First-principles data

## F12HgPd4 (I4/mmm)
r²SCAN results
size of the spin moment per palladium atom with spin-orbit interaction included: 0.88 μB

## Br6LiSrU (P-31c)
r2SCAN+U results
size of the spin moment per uranium atom with spin-orbit interaction included: 2.68 μB
net spin magnetic moment including spin–orbit interaction: 2.90 μB per formula unit

## InNb10Sn3Ti2 (Pmmm)
r²SCAN results
size of the spin moment per titanium atom with spin-orbit interaction included: 0.50 μB

## Br8NaPb2Pu (P-1)
r2SCAN+rVV10 results
size of the spin moment per plutonium atom with spin-orbit interaction included: 4.63 μB
net spin magnetic moment including spin–orbit interaction: 4.85 μB per formula unit

## Fe2InTh2 (Cmmm)
r²SCAN results
size of the spin moment per iron atom with spin-orbit interaction included: 2.43 μB

## Li2NpSe3 (Cmmm)
r²SCAN results
size of the spin moment per neptunium atom with spin-orbit interaction included: 2.88 μB

## AgNp2S6Tl3 (C2/m)
r2SCAN+rVV10 results
size of the spin moment per neptunium atom with spin-orbit interaction included: 2.77 μB

## AgCl6NpRb (P-31c)
r2SCAN+rVV10 results
size of the spin moment per neptunium atom with spin-orbit interaction included: 2.72 μB
net spin magnetic moment including spin–orbit interaction: 2.87 μB per formula unit